PET-OMat-S (machine-learned potential) predicts that Bi1 Nb1 Ti1 (P4/nmm, tetragonal) (remark: without LO-TO splitting) has a highest phonon wavenumber at q = 0 (without LO–TO splitting) of 237 1/cm.
r²SCAN+SOC gives double perovskite LiLa<sub>2</sub>TaO<sub>6</sub> (applied [100]–[010] shear of +1.2%) an energy relative to the unstrained structure of 0.282 meV/atom and a shear component of the stress tensor of 0.582 GPa.
DFT (PBEsol) gives VCo2Ga (Pm-3m) a total magnetic moment per atom of 0.50 μB/atom. In experiments on VCo2Ga (L2_1 Heusler, Fm-3m), the saturation moment per atom is 0.48 μB.
PBEsol+DMFT gives Ge1 Ni1 Tm1 (P6<sub>3</sub>/mmc, hexagonal) a largest lasting magnetic moment of any d shell in the paramagnetic regime of 0.079 μB, a maximum equal-time d-shell moment of 1.017 μB and a quasiparticle mass renormalization of 1.207.
HSE06+D3(BJ) predicts that C1 F1 I3 (Pnma, orthorhombic) (remark: doubtful: it includes the strain energy of another functional's geometry) has a formation energy of -0.30 eV/atom.
hybrid DFT (HSE06) gives La1 Mn1 Ru1 Si2 (C2, monoclinic) (remark: doubtful: it includes the strain energy of another functional's geometry) a formation energy of -0.75 eV/atom.
DFT (r2SCAN) gives Co1 Pu2 (P-62m, hexagonal) (biaxially strained by +1.2% in the (0001) plane) (remark: doubtful: it relaxed to a cell whose proportions differ from the given one's by over 8%) a cell volume per atom of 22.1 Å^3/atom.
DFT (r2SCAN) predicts that Fe3Ir2PdNi6 (Pmm2) (+2.4% biaxial strain in the (001) plane) has a density of states N(E) averaged over approximately E<sub>F</sub> ± 0.4 eV of 0.698 states/eV per atom, a spin polarisation of the electronic states near the Fermi level of -32.53 % and a max. atomic spin moment m<sub>s</sub> of 3.231 μB.
DFT (PBEsol) gives Fe1 Rh1 (I4<sub>1</sub>/amd, tetragonal) a formation energy of 0.02 eV/atom.
LAK predicts that BaSrSb2O6 (Cm) (remark: doubtful) has a hole effective mass m<sub>h</sub>* harmonically averaged over directions of 0.752 m₀.
DFT (PBEsol) gives O8 Sn1 Ti2 Zn2 (C2/m, monoclinic) a Debye temperature Θ<sub>D</sub> from the average sound velocity of 428.8 K.
rev-vdW-DF2 predicts that C1 Hf1 N1 V1 (R3m, rhombohedral) (uniaxial [1-100] strain of -0.75%) has a density of states N(E) averaged over approximately E<sub>F</sub> ± 0.2 eV of 0.447 states/eV per atom and a Fermi velocity averaged over the Fermi surface of 3.981 10⁵ m/s.
DFT (PBEsol) gives BaNiO2 (Cmcm) (+1.6% biaxial strain in the (100) plane) (remark: doubtful) a hole effective mass m<sub>h</sub>* harmonically averaged over directions of 1.255 m₀.
PBEsol+DMFT predicts that C2 Mg2 Ta1 Ti3 (P3m1, trigonal) has a largest lasting magnetic moment of any d shell in the paramagnetic regime of 0.156 μB, a maximum equal-time d-shell moment of 1.589 μB and a quasiparticle mass renormalization of 1.100.
DFT (r2SCAN) predicts that Al3 In1 P2 Sb2 (Cmm2, orthorhombic) has an average electron effective mass of 0.22 m₀.
rMS-RPBEl predicts that Al4 C1 Cl6 O1 (R3m, rhombohedral) (under 1 GPa pressure) (remark: doubtful) has a hole effective mass m<sub>h</sub>* harmonically averaged over directions of 1.545 m₀.
DFT (LDA) gives Co2 Ru5 (C2/m, monoclinic) (FM configuration) a total magnetic moment per atom of 0.38 μB/atom.
DFT (PBEsol) gives Ag1 Co4 Nb2 W1 (Pmmm, orthorhombic) a cell volume per atom of 13.2 Å^3/atom.
DFT (PBEsol) predicts that Lu2 O12 Pb2 W2 Zn1 (R-3, rhombohedral) has a formation energy of -2.30 eV/atom.
TM predicts that rutile magnesium difluoride (P4<sub>2</sub>/mnm, tetragonal) (biaxially strained by +2% in the (110) plane) has an energy relative to the unstrained structure of 5.632 meV/atom and an average in-plane normal stress (+ tensile, − compressive) of 4.918 GPa.
SCAN+rVV10 predicts that La8P4Se2S (C2/m) (-2.4% uniaxial strain along [010]) has a calculated electronic band gap of 0.00 eV.
hybrid DFT (HSE06) gives Hf3 Si4 Ta4 Ti1 (Amm2, orthorhombic) (uniaxial [010] strain of -2%) a calculated electronic band gap of 0.00 eV.
SevenNet-l3i5 (machine-learned potential) gives Al1 Ba3 F1 O4 (I4/mcm, tetragonal) a formation energy of -2.98 eV/atom.
DFT (r2SCAN) predicts that Ba1 F1 K1 Te1 (P4/nmm, tetragonal) has a cell volume per atom of 31.0 Å^3/atom.